{"compound": "Pb5S4Te", "space_group": "R-3m, rhombohedral", "system": "under biaxial strain of -1% in the (11-20) plane", "method": "r2SCAN", "elastic strain energy [meV atom⁻¹]": 1.794, "mean in-plane normal stress in the tension-positive convention [GPa]": -1.037}
{"compound": "Ca3S2Te", "space_group": "P-3m1, trigonal", "system": "under biaxial strain of -2.25% in the (0001) plane, other dimensions fixed", "method": "r2SCAN+D4", "elastic strain energy [meV atom⁻¹]": 11.26, "mean in-plane normal stress in the tension-positive convention [GPa]": -3.141}
{"compound": "Al3BP3As", "space_group": "Pmm2, orthorhombic", "system": "under biaxial strain of +1.5% in the (001) plane, other dimensions fixed", "method": "optB86b-vdW", "elastic strain energy [meV atom⁻¹]": 5.085, "mean in-plane normal stress in the tension-positive convention [GPa]": 2.836}
{"compound": "CdMg3ZnS2Te3", "space_group": "Cm, monoclinic", "system": "under biaxial strain of -2.4% in the (001) plane", "method": "PBEsol+D3", "elastic strain energy [meV atom⁻¹]": 5.417, "mean in-plane normal stress in the tension-positive convention [GPa]": -1.330}
{"compound": "cubic antiperovskite Ca3SnO", "system": "under biaxial strain of -0.75% in the (111) plane", "method": "r2SCAN", "elastic strain energy [meV atom⁻¹]": 1.195, "mean in-plane normal stress in the tension-positive convention [GPa]": -1.161}
{"compound": "antimonselite (Sb2Se3)", "system": "[001] axis strained uniaxially by +2%", "method": "LDA", "elastic strain energy [meV atom⁻¹]": 1.457, "uniaxial stress (+ tensile, − compressive) [GPa]": 0.938}
{"compound": "CdHg4SeTe4", "space_group": "R3m", "system": "+3% biaxial strain in the (11-20) plane", "method": "Stillinger-Weber (force field)", "elastic strain energy [meV atom⁻¹]": 12.36, "mean in-plane normal stress in the tension-positive convention [GPa]": 1.988}
{"compound": "Pb4SnTe5", "space_group": "R-3m", "system": "-1% biaxial strain in the (0001) plane", "method": "PBEsol", "elastic strain energy [meV atom⁻¹]": 1.323, "mean in-plane normal stress in the tension-positive convention [GPa]": -0.650}
{"compound": "VPt", "space_group": "P4/mmm", "system": "-1% uniaxial strain along [001]", "method": "PET-OMat-S (machine-learned potential)", "elastic strain energy [meV atom⁻¹]": 1.287, "uniaxial stress (+ tensile, − compressive) [GPa]": -2.858}
{"compound": "β-PbO2", "space_group": "P42/mnm, tetragonal", "system": "[100] axis strained uniaxially by +1.5%", "method": "r2SCAN", "elastic strain energy [meV atom⁻¹]": 0.593, "uniaxial stress (+ tensile, − compressive) [GPa]": 0.949}
{"compound": "rutile SnO2", "space_group": "P42/mnm", "system": "+4.5% shear strain between [100] and [001]", "method": "PBEsol", "elastic strain energy [meV atom⁻¹]": 6.847, "shear stress component [GPa]": 3.966}
{"compound": "LiC2HO2", "space_group": "P-1, triclinic", "system": "[100] axis strained uniaxially by -1.5%", "method": "r2SCAN", "elastic strain energy [meV atom⁻¹]": 0.411, "uniaxial stress (+ tensile, − compressive) [GPa]": -0.809}